Calculations on a substitutional S impurity at the Se site (next to 3 Sb) in a sheet of Bi2Sb4Se6Te3 (on 1 of 12 sublattice sites) with revTPSS (remark: doubtful) yield an ionization potential of 5.72 eV.
Calculations on the (11-20) surface of Li3N (space group P6/mmm) (12.6 Å film) with r2SCAN+D3(BJ) yield an ionization potential of 3.69 eV.
Calculations on the (010) TiSi surface (space group Cmmm) (thickness t = 10.5 Å) with r2SCAN yield a surface energy σ of 1.23 J/m^2.
With PW91, we obtain for the (11-20) CoCu surface (space group P-6m2) (thickness t = 8.6 Å) a work function φ of 4.53 eV.
Calculations on Hf substituting for Ta in TaP (space group P-6m2) (under -1.2% of biaxial strain in the (0001) plane, 1 in 18) with PET-OMat-S (machine-learned potential) yield a substitution energy E_sub of -0.45 eV.
With optB86b-vdW, we obtain for Sr2Ir3O8 (space group R-3m) a calculated E_gap of 0.00 eV.
Calculations on the (110) SnS surface (space group Pnma) (thickness t = 5.6 Å) with WC yield an electron affinity χ of 4.16 eV. Measurements on SnS (Pnma) find an electron affinity of 3.65 eV (single crystal, 300 K, XPS and IPES).
Calculations on HfZr2S5Se (space group P3m1) with vdW-DF-C09 yield a calculated largest eigenvalue gap in the neighborhood of the Fermi level of 0.338 eV and a calculated E_gap (HOMO-LUMO) of 0.338 eV.
Calculations on a sheet of InGaS2 (space group R3m) (1 layer) with HSE06@PBE yield a calculated direct gap E_g,dir of 2.847 eV.
With PBEsol, we obtain for TaNbCN (space group P3m1) an a-axis lattice constant of 3.010 Å and a c of 5.447 Å.
Calculations on the (010) InGaAlP3 surface (space group Imm2) (thickness t = 8.0 Å) with PBE yield a calculated direct gap E_g,dir of 1.581 eV.
With PBEsol, we obtain for the neutral O self-interstitial in rutile SnO2 (24-atom supercell, O-rich conditions) (remark: doubtful: it includes the strain energy of another functional's geometry) a ΔE_f of 1.99 eV.
With PBE, we obtain for the (100) surface of LaIr2Si2 (space group I4/mmm) (4.1 Å film) a density of states within about 0.2 eV of the Fermi energy of 0.708 states/eV per atom.
Calculations on the (11-20) surface of CdZnTe2 (space group P3m1) (4.4 Å film) with SevenNet-0 (machine-learned potential) yield a surface energy σ of 0.11 J/m^2.
Calculations on a neutral vacant Al site in zinc-blende AlP (54-atom simulation cell) with PBE+D3 (remark: doubtful: the moment doesn't fit the electron count, so bands are partly filled on this k-mesh) yield a calculated largest eigenvalue gap in the neighborhood of the Fermi level of 1.150 eV and a calculated E_gap (HOMO-LUMO) of 0.000 eV. In experiments on undoped AlP (F-43m), the band gap is 2.45 eV (300 K, indirect).
With PBE, we obtain for the (11-20) CoPd surface (space group R-3m) (thickness t = 6.7 Å) a net magnetic moment μ of 1.11 μ_B/atom.